Simulation summary

Calculations on Li2RhAl [F-43m, #216] (r2SCAN-optimized geometry) with LAK yield an areal ballistic conductance for transport normal to the (001) plane of 0.816 ×10¹⁵ S/m², an areal ballistic conductance for transport normal to the (110) plane of 0.771 ×10¹⁵ S/m² and an areal ballistic conductance for transport normal to the (111) plane of 0.778 ×10¹⁵ S/m². Calculations on Ti3Rh2In3 [P-62m, #189] (r2SCAN-optimized geometry) with DFT-PBEsol yield an areal ballistic conductance for transport normal to the (0001) plane of 0.393 ×10¹⁵ S/m², an areal ballistic conductance for transport normal to the (10-10) plane of 0.221 ×10¹⁵ S/m², an areal ballistic conductance for transport normal to the (11-20) plane of 0.218 ×10¹⁵ S/m² and an areal ballistic conductance for transport normal to the (10-11) plane of 0.368 ×10¹⁵ S/m². With LAK, we obtain for cubic Laves phase Al2Lu [Fd-3m] (r2SCAN structure) an areal ballistic conductance for transport normal to the (001) plane of 0.522 ×10¹⁵ S/m², an areal ballistic conductance for transport normal to the (110) plane of 0.537 ×10¹⁵ S/m² and an areal ballistic conductance for transport normal to the (111) plane of 0.542 ×10¹⁵ S/m². Calculations on Sc2Rh5GaB2 [P4/mbm] (r2SCAN structure) with r2SCAN with spin–orbit coupling yield an areal ballistic conductance for transport normal to the (001) plane of 0.338 ×10¹⁵ S/m², an areal ballistic conductance for transport normal to the (100) plane of 0.195 ×10¹⁵ S/m², an areal ballistic conductance for transport normal to the (110) plane of 0.188 ×10¹⁵ S/m², an areal ballistic conductance for transport normal to the (101) plane of 0.330 ×10¹⁵ S/m² and an areal ballistic conductance for transport normal to the (111) plane of 0.322 ×10¹⁵ S/m².